Simulation summary

Q: What does r²SCAN give for BaF2 in Fm-3m, cubic (fluorite structure, uniaxial tension along [111], all other stress components relaxed)?
A: The shortest Ba–F bond length at peak stress among bonds present in the unstrained crystal is 2.66 Å, the max. Ba-F interatomic distance at max. stress (zero-strain neighbor list) is 3.07 Å, the minimum F–F distance at maximum stress among atoms that are neighbors in the unstrained crystal is 3.18 Å and the length of the longest original F–F bond at the stress maximum is 3.21 Å.